Calculated properties

GaAs (space group #216), Cr_Ga substitutional defect at a 90° Shockley partial with As core, Burgers vector 1/6⟨112⟩, line along ⟨110⟩, glide plane (111), core structure: glide set, with the double-period reconstruction, one defect per 16.0 Å of line / r2SCAN (remark: not checked against measurements; includes the potential of a charged line, which depends on the cell) / charge transition level ε(-1/-2) at the dislocation core, relative to the bulk VBM: 0.67 eV
Si (space group #227), Mo interstitial at the 90° Shockley partial dislocation, Burgers vector 1/6⟨112⟩, line along ⟨110⟩, glide plane (111), core structure: glide set, with the double-period reconstruction, one defect per 15.4 Å of line / r2SCAN (remark: not checked against measurements) / ε(+1/0) − E_VBM in the bulk: 0.08 eV